First-principles data

compound	space group	method	result
cubic LiYAuTl	No. 216	vdW-DF	volume 22 Å^3/atom
trigonal HfZr4Se10	No. 164	TASK	hole effective mass (harmonic mean over directions) 0.642 m_0